Crystal; Symmetry; System; Method; Remark; Result
KO3Ta; Pm-3m; cubic perovskite, (001)[110] shear, remaining stress components relaxed; r2SCAN; past the first instability in r2SCAN; strain perpendicular to the slip plane at a shear strain of 49% 12.0 %
Si; P63/mmc; hexagonal-diamond structure, in shear on (0001) along [1-100], other stresses relaxed; r2SCAN; -; "strain perpendicular to the slip plane at a shear strain of 21% -0.4 %; strain perpendicular to the slip plane at a shear strain of 24.5% -0.8 %; strain perpendicular to the slip plane at a shear strain of 28% -1.3 %; strain perpendicular to the slip plane at a shear strain of 31.5% -1.9 %; strain perpendicular to the slip plane at a shear strain of 35% -2.8 %"
Ge; Fd-3m; ordered alloy formed by replacing 1 out of every 16 Ge atoms with C, electrically neutral F-43m cell of Ge15C, shear loading along [11-2] on (111), fully relaxed apart from the imposed shear; r2SCAN; -; "strain perpendicular to the slip plane at a shear strain of 21% 0.4 %; strain perpendicular to the slip plane at a shear strain of 24.5% 0.4 %; strain perpendicular to the slip plane at a shear strain of 28% 0.3 %; strain perpendicular to the slip plane at a shear strain of 31.5% 0.1 %; strain perpendicular to the slip plane at a shear strain of 35% 0.0 %"
Al3Sc; Pm-3m; L1₂ structure, superimposed hydrostatic pressure of 8 GPa, (111)[11-2] shear, other stresses relaxed, stress and strain relative to the pressurized cell; r2SCAN; -; "strain perpendicular to the slip plane at a shear strain of 1.4% 0.0 %; strain perpendicular to the slip plane at a shear strain of 3.5% 0.1 %; strain perpendicular to the slip plane at a shear strain of 7% 0.4 %; strain perpendicular to the slip plane at a shear strain of 10.5% 0.9 %; strain perpendicular to the slip plane at a shear strain of 14% 1.7 %; strain perpendicular to the slip plane at a shear strain of 17.5% 2.5 %"